Calculated properties

Compound  Symmetry  Theory  Remark  ΔH_f [eV/atom]
rhombohedral Pb3HgSTe3  R3m, rhombohedral  GGA-PBEsol  -  -0.31
CsRbCa2Sb2  P4mm  r²SCAN  -  -1.01
trigonal B6P2AsSb3  P3m1, trigonal  HSE  -  0.12
rhombohedral V4Ge3Sn  R3m, rhombohedral  HSE  -  0.05
tetragonal Ti4Ta4Se3S  I4mm, tetragonal  MACE-MPA-0 (machine-learned potential)  doubtful: it includes the strain energy of another functional's geometry  -0.79
CsKCa2As2  P4mm  PET-OMAD-S+D3(BJ) (machine-learned potential)  -  -0.89
CuSbSn  F-43m  BLYP  doubtful: it includes the strain energy of another functional's geometry  0.25
tetragonal CsRbCl2  P4/mmm, tetragonal  r2SCAN+D4  doubtful: it includes the strain energy of another functional's geometry  -2.25
rhombohedral LuAlCO  R-3m, rhombohedral  GGA-PBEsol  -  -1.71
tetragonal ZrRh2Ni  P4/mmm, tetragonal  r²SCAN  -  -0.64
trigonal B6As5N  P31m, trigonal  PET-OMAD-S (machine-learned potential)  -  -0.05
trigonal Ta2Nb4C3  P3m1, trigonal  r2SCAN+SOC  -  -0.66